DFT results

r2SCAN + SOC predicts that n-type carriers in α-vanadia has a Seebeck coefficient α for a doping density of 1e+18/cm³ at 600 K of -731 μV/K, a Seebeck coefficient α for a doping density of 1e+19/cm³ at 600 K of -532 μV/K, a Seebeck coefficient α for a doping density of 1e+20/cm³ at 600 K of -336 μV/K and a Seebeck coefficient α for a doping density of 1e+21/cm³ at 600 K of -154 μV/K.
r2SCAN+rVV10 predicts that Tl₂AgI₃ [R-3, No. 148] (remark: without LO-TO splitting) has a highest-frequency Γ mode without LO–TO splitting of 131 cm-1.
r2SCAN gives Zr₂Ni₂AlSb [I-42d, No. 122] (remark: without LO-TO splitting) a highest-frequency Γ mode without LO–TO splitting of 329 cm-1.
r2SCAN predicts that AgMgRuF₆ [P-31c, No. 163] has a heat capacity per unit mass at constant volume and 298 K of 0.548 J/g·K.
r2SCAN gives NaCdPO4 [Pnma] (at 300 K) a lattice thermal conductivity along the a axis of 2.1 W m⁻¹ K⁻¹, a LTC along the b-axis of 3.2 W m⁻¹ K⁻¹ and a LTC along the c-axis of 2.7 W m⁻¹ K⁻¹.
r2SCAN + SOC predicts that n-type carriers in Cu₂BeSiSe₄ [I-42m, No. 121] (remark: The undoped crystal's own electrons and holes change the coefficient by 10 μV/K or more up to 10¹⁸ per cm³ at 900 K, and the second set's often at heavier doping and lower temperature too. Those values hang on the gap, and on giving electrons and holes the same relaxation time. r2SCAN usually makes a gap too narrow. HSE06 gives these bands a gap of 1.63 eV) has a maximum power factor per unit relaxation time (PF/τ) for Seebeck magnitudes ≥ 100 μV/K at 600 K of 20 ×10¹⁰ W/(m K² s).
r2SCAN + SOC gives n-type carriers in La₂SnO₅ [Pnma, No. 62] a Seebeck coefficient α for a doping density of 1e+18/cm³ at 300 K of -400 μV/K, a Seebeck coefficient α for a doping density of 1e+19/cm³ at 300 K of -211 μV/K and a Seebeck coefficient α for a doping density of 1e+20/cm³ at 300 K of -67 μV/K.
r2SCAN gives Be₂Si₂As₃P [C2, No. 5] (at 600 kelvin) a median mean free path of heat-carrying phonons of 250 nm, a median v_g (heat carriers) of 3.5 km s⁻¹ and a median relaxation time τ of the heat carriers of 65 ps.